According to PBE, sphalerite (zinc sulfide) (-3.6% biaxial strain in the (001) plane) has a wavenumber of the lowest-lying optical phonon at the Brillouin zone centre (negative if imaginary) of 274.1 1/cm.
According to LAK, 2H-germanium (+1.2% biaxial strain in the (0001) plane) has a wavenumber of the lowest-lying optical phonon at the Brillouin zone centre (negative if imaginary) of 63.85 1/cm.
According to PET-OMat-S (machine-learned potential), Mg8S4Te3Se (P3m1) has a wavenumber of the lowest-lying optical phonon at the Brillouin zone centre (negative if imaginary) of 35.57 1/cm.
According to r2SCAN, ordered Ge0.5Si2.5N4 (I-4, tetragonal) (+1.5% biaxial strain in the (100) plane) has a wavenumber of the lowest-lying optical phonon at the Brillouin zone centre (negative if imaginary) of 233.1 1/cm, an average high-frequency dielectric constant of 4.557 and a n_avg (long-wavelength limit, mean over directions) of 2.135.
According to PET-OMAD-S (machine-learned potential), ordered Mg0.25Cd0.25Zn0.5S (Pm, monoclinic) has a wavenumber of the lowest-lying optical phonon at the Brillouin zone centre (negative if imaginary) of 47.97 1/cm.
According to PET-MAD-S 1.6 (machine-learned potential), wurtzite indium antimonide (+2% biaxial strain in the (10-10) plane) has a wavenumber of the lowest-lying optical phonon at the Brillouin zone centre (negative if imaginary) of 36.18 1/cm.
At the PBE level, CuMg3O4 (Pm-3m, cubic) shows a wavenumber of the lowest-lying optical phonon at the Brillouin zone centre (negative if imaginary) of 204.6 1/cm.
At the MACE-MPA-0 (machine-learned potential) level, magnesium metasilicate (MgSiO3) (C2/m, monoclinic) shows a wavenumber of the lowest-lying optical phonon at the Brillouin zone centre (negative if imaginary) of 142.6 1/cm.
According to PET-MAD-S 1.6 (machine-learned potential), AgHO6V2 (R3, rhombohedral) has a wavenumber of the lowest-lying optical phonon at the Brillouin zone centre (negative if imaginary) of -1498 1/cm.
At the r²SCAN+rVV10 level, 2H-tungsten disulfide (P6_3/mmc, hexagonal) (+1.5% biaxial strain in the (0001) plane) shows a wavenumber of the lowest-lying optical phonon at the Brillouin zone centre (negative if imaginary) of 24.50 1/cm.
At the Stillinger-Weber (force field) level, CdHg4Te5 (Imm2) shows a wavenumber of the lowest-lying optical phonon at the Brillouin zone centre (negative if imaginary) of 33.19 1/cm.
According to MACE-MPA-0 (machine-learned potential), C2SiTa (Pm, monoclinic) has a wavenumber of the lowest-lying optical phonon at the Brillouin zone centre (negative if imaginary) of 47.80 1/cm.
At the PBE level, Ba2CaMoO6 (Fm-3m) (+3% biaxial strain in the (001) plane) shows a wavenumber of the lowest-lying optical phonon at the Brillouin zone centre (negative if imaginary) of -103.2 1/cm, an average high-frequency dielectric constant of 4.739, a n_avg (long-wavelength limit, mean over directions) of 2.177 and a birefringence Δn (ne − no) of 0.004.
At the PBE level, elpasolite CLLC (on the lattice of Cs2LiYCl6) shows a wavenumber of the lowest-lying optical phonon at the Brillouin zone centre (negative if imaginary) of 20.43 1/cm and an average high-frequency dielectric constant of 2.962.
At the PBEsol level, NiAs-type CuSn (-0.5% uniaxial strain along [0001]) shows a wavenumber of the lowest-lying optical phonon at the Brillouin zone centre (negative if imaginary) of 116.0 1/cm.
According to MACE-MPA-0 (machine-learned potential), In2Ga2NSb3 (R3m) has a wavenumber of the lowest-lying optical phonon at the Brillouin zone centre (negative if imaginary) of 28.10 1/cm.
At the PBE level, Co2NiSi6 (I4/mmm) (+2.4% biaxial strain in the (001) plane) shows a wavenumber of the lowest-lying optical phonon at the Brillouin zone centre (negative if imaginary) of 128.6 1/cm.
At the rigid-ion Morse (force field) level, GeO8Si2Zr (R3m, rhombohedral) shows a wavenumber of the lowest-lying optical phonon at the Brillouin zone centre (negative if imaginary) of -154.0 1/cm.
According to PBEsol, ordered Ge1.5Si1.5N4 (P-6, hexagonal) has a wavenumber of the lowest-lying optical phonon at the Brillouin zone centre (negative if imaginary) of 136.0 1/cm and an average high-frequency dielectric constant of 4.723.
According to PET-OMat-S (machine-learned potential), Co3Cu (P-3m1, trigonal) has a wavenumber of the lowest-lying optical phonon at the Brillouin zone centre (negative if imaginary) of 50.45 1/cm.
At the PBEsol level, antifluorite lithium telluride (Fm-3m, cubic) shows a wavenumber of the lowest-lying optical phonon at the Brillouin zone centre (negative if imaginary) of 258.6 1/cm, an average high-frequency dielectric constant of 5.112, a n_avg (long-wavelength limit, mean over directions) of 2.261 and a birefringence Δn (ne − no) of 0.000.
According to PET-OMat-S (machine-learned potential), KRbCo2F6 (Fm-3m) has a wavenumber of the lowest-lying optical phonon at the Brillouin zone centre (negative if imaginary) of 73.53 1/cm.
According to GFN1-xTB (tight binding), fluorite-type cobalt disilicide (+2% uniaxial strain along [111]) has a wavenumber of the lowest-lying optical phonon at the Brillouin zone centre (negative if imaginary) of 297.1 1/cm.
At the r2SCAN level, niobium phosphide (NbP) (P-6m2, hexagonal) (-2.25% biaxial strain in the (10-10) plane) shows a wavenumber of the lowest-lying optical phonon at the Brillouin zone centre (negative if imaginary) of 341.4 1/cm.
At the Tersoff (force field) level, wurtzite Si0.5Ge0.5 (+2% uniaxial strain along [1-100], other dimensions held) shows a wavenumber of the lowest-lying optical phonon at the Brillouin zone centre (negative if imaginary) of 123.6 1/cm.
At the PET-MAD-S 1.6 (machine-learned potential) level, RbBr2I (P4/mmm) shows a wavenumber of the lowest-lying optical phonon at the Brillouin zone centre (negative if imaginary) of -37.97 1/cm.
According to MACE-MPA-0 (machine-learned potential), Ag2BiCo (Fm-3m, cubic) has a wavenumber of the lowest-lying optical phonon at the Brillouin zone centre (negative if imaginary) of 39.89 1/cm.
At the PBEsol level, double perovskite cesium sodium indium chloride shows a wavenumber of the lowest-lying optical phonon at the Brillouin zone centre (negative if imaginary) of 20.78 1/cm, an average high-frequency dielectric constant of 2.977, a n_avg (long-wavelength limit, mean over directions) of 1.725 and a birefringence Δn (ne − no) of 0.000.
According to Stillinger-Weber (force field), Cd4ZnS5 (Imm2) has a wavenumber of the lowest-lying optical phonon at the Brillouin zone centre (negative if imaginary) of 74.94 1/cm.
According to PET-OMAD-S (machine-learned potential), Ge3Si (P3m1) (+5.4% shear strain between [1-100] and [0001]) has a wavenumber of the lowest-lying optical phonon at the Brillouin zone centre (negative if imaginary) of 57.73 1/cm.
According to PET-OMat-S (machine-learned potential), ordered Cd0.5Hg0.5S0.5Te0.5 (P3m1, trigonal) (+1% biaxial strain in the (0001) plane) has a wavenumber of the lowest-lying optical phonon at the Brillouin zone centre (negative if imaginary) of 19.44 1/cm.
At the CHGNet 0.3.0 (machine-learned potential) level, F4InMn (P-43m, cubic) (remark: not the ground state) shows a wavenumber of the lowest-lying optical phonon at the Brillouin zone centre (negative if imaginary) of -71.59 1/cm.